Calculated properties

When the complex formed by Sn at the Si position and F at the O position in α-quartz SiO2 in P3221, No. 154 (μ_tot(q = 0) = 1 μB, μ_tot(q = -1) = 0 μB, q = -1 in a metastable atomic configuration) is calculated with DD-r2SCAN (remark: it has rearranged away from the named sites; such values missed their lab check), the relaxation energy (charge 0, from the geometry of charge -1) is 1.34 eV, the Huang Rhys factor (charge 0, from the geometry of charge -1) is 58, the effective phonon energy (charge 0, along the 0/-1 configuration coordinate) is 18 meV, the relaxation energy (charge -1, from the geometry of charge 0) is 1.46 eV, the Huang Rhys factor (charge -1, from the geometry of charge 0) is 55 and the effective phonon energy (charge -1, along the 0/-1 configuration coordinate) is 22 meV. We ran PBEsol ΔSCF on r2SCAN+rVV10 geometries on a surface O atom (bonded to 3 Hf, and to Mo of the adsorbate; 1.3 Å below the adsorbate-free surface's top heavy atom) beside intact adsorbed MoO2Cl2 on hydroxylated m-HfO2(-111) surface with terminal OH, bridging OH and H2O coverages of 2.3, 2.3 and 2.3 nm⁻² (coverage 0.76 × 10¹⁴ cm⁻²) (remark: its lab check passed, but had no case like this; a bond of the surface opens) and found that its core-level O 1s binding energy (from the vacuum level of the adsorbate-free surface, calibrated to one measured line) is 535.67 eV and its core-level O 1s binding-energy shift (relative to the substrate's own line) is 0.78 eV.